Simulation summary

According to r2SCAN meta-GGA, CPbSc3 in Pm-3m, no. 221 has a density of states at the Fermi energy of 0.51 per eV per atom. At the r2SCAN meta-GGA level, CoFe12Ge3 in Pm-3m, no. 221 shows a density of states at the Fermi energy of 0.68 per eV per atom. At the r2SCAN meta-GGA level, CdCr4Se8 in F-43m, no. 216 shows a density of states at the Fermi energy of 0.19 per eV per atom. According to r2SCAN meta-GGA, C1b AuMnSb has a density of states at the Fermi energy of 0.065 per eV per atom. At the r2SCAN meta-GGA level, CSbY3 in P4/mbm, no. 127 shows a density of states at the Fermi energy of 0.72 per eV per atom. At the r2SCAN meta-GGA level, MnRh3In2 in P-3m1 shows a density of states at the Fermi energy of 0.22 per eV per atom. At the r2SCAN meta-GGA level, CaNiPt in Imma, no. 74 shows a density of states at the Fermi energy of 0.88 per eV per atom. At the r2SCAN meta-GGA level, RhPb in P6/mmm shows a density of states at the Fermi energy of 0.32 per eV per atom. At the r2SCAN meta-GGA level, IrLa5Sn2 in Pbam, no. 55 shows a density of states at the Fermi energy of 0.88 per eV per atom. At the r2SCAN meta-GGA level, MgPtZr in Pnma, no. 62 shows a density of states at the Fermi energy of 0.54 per eV per atom. At the r2SCAN meta-GGA level, GeSiSrZn2 in I4mm, no. 107 shows a density of states at the Fermi energy of 0.15 per eV per atom. At the r2SCAN meta-GGA level, BaRh5Sb3 in Cmcm, no. 63 shows a density of states at the Fermi energy of 0.49 per eV per atom.